{"formula": "pseudomorphic 2 ML W/Mo(110)", "xc": "r2SCAN+rVV10", "remark": "the added element's arrangement is assumed", "d-band centre of top-layer W relative to the Fermi level [eV]": -0.01}
{"formula": "one layer of pseudomorphic W on Ru(0001)", "xc": "r2SCAN+rVV10", "remark": "the added element's arrangement is assumed", "d-band centre of top-layer W relative to the Fermi level [eV]": 0.20}